LiBa3Os2O9 (P63/mmc) by r²SCAN -> field gradient Vzz (Os) -4.60 ×10²¹ V/m², field gradient's asymmetry (Os) 0.00, quadrupole coupling size (Os) 95.7 MHz, highest NQR line (Os) 47.8 MHz
monoclinic lanthanum monosilicate, substitutional zirconium on the lanthanum site, atomic position 4e: 0.01, 0.12, 0.23 by r2SCAN with HSE06 band edges -> transition level above valence band (-2/-3) 6.06 eV, transition level below conduction band (-2/-3) 0.18 eV